Calculations on a Pb-for-Sn substitution (Pb(Sn)) (site 4 of 5) in ordered Sn0.625Ge0.375O in Pmm2, no. 25 (1 in 10) with DFT (LDA) yield a computed maximum gap around the Fermi energy of 0.366 eV and a computed energy gap between occupied and unoccupied states of 0.366 eV.

With PBEsol+D3, we obtain for a neutral I vacancy (V(I)) (site 1 of 2) in I in P2/c, no. 13 (32-atom cell, from the pure elements) (remark: doubtful: it includes the strain energy of another functional's geometry) a defect formation energy of 0.94 eV.

Calculations on InGaAlSb3 in Amm2, no. 38 with PET-OMat-S (machine-learned potential) (remark: without LO-TO splitting) yield a highest-frequency Γ mode without LO–TO splitting of 166 cm-1.

With DFT-r2SCAN, we obtain for the (11-20) surface plane of Tl2CrF6 in P-3m1, no. 164 (8.7 Å film) a net magnetization of 0.22 μ_B/atom.

Calculations on a neutral Ni-on-Pt antisite (Ni(Pt)) in ZrPtNi4 in F-43m, no. 216 (24-atom cell) with DFT-r2SCAN yield a density of states N(E) averaged over approximately E_F ± 0.4 eV of 1.075 states/eV per atom.

With r2SCAN+rVV10+SOC, we obtain for the (100) surface plane of CuGa2AsTe2 in I-4m2, no. 119 (8.3 Å film) (remark: doubtful: it includes the strain energy of another functional's geometry) a surface energy σ of 0.62 J/m^2.

Calculations on the (101) surface of MgTi in P4/nmm (10.9 Å film) with DFT-r2SCAN yield a WF of 3.60 eV.

Calculations on a neutral In vacancy (V(In)) (site 3 of 5) in In5GaN6 in Cm, no. 8 (36-atom cell) with DFT-r2SCAN yield a total spin moment m_s of the cell of 3 μB and a highest spin moment of any atom of 0.707 μB.